DFT results

## w-BN, -1.5% biaxial strain in the (0001) plane
PET-OMat-S (machine-learned potential) results
lowest optical phonon at the zone centre (negative if imaginary): 462.6 cm⁻¹

## InScAl2N4 (R-3m)
PET-OMat-S (machine-learned potential) results
lowest optical phonon at the zone centre (negative if imaginary): 110.7 cm⁻¹

## BaPbTi2O6 (No. 107), +2% biaxial strain in the (110) plane
PBE results
lowest optical phonon at the zone centre (negative if imaginary): 80.68 cm⁻¹
mean electronic relative permittivity: 5.587
long-wavelength refractive index (mean over directions): 2.364

## Zn4SSeTe2 (P-42m)
PBEsol results
lowest optical phonon at the zone centre (negative if imaginary): 59.29 cm⁻¹

## Cr3Ge2 (No. 187)
PBEsol results
lowest optical phonon at the zone centre (negative if imaginary): 106.3 cm⁻¹

## Al6N5As (No. 155)
rVV10 results
lowest optical phonon at the zone centre (negative if imaginary): -147.2 cm⁻¹

## HfZrGe2O8 (I-4)
MACE-MPA-0 (machine-learned potential) results
lowest optical phonon at the zone centre (negative if imaginary): 144.6 cm⁻¹

## ZrMoN2 (R-3m)
PET-OMAD-S (machine-learned potential) results
lowest optical phonon at the zone centre (negative if imaginary): 161.8 cm⁻¹